{"formula": "Li₃Ti₃Ir₃SnSi₂", "sg": "Imm2", "case": "+0.75% biaxial strain in the (100) plane", "xc": "r²SCAN", "energy relative to the unstrained cell [meV/atom]": 1.690, "mean in-plane stress, positive in tension [GPa]": 2.548}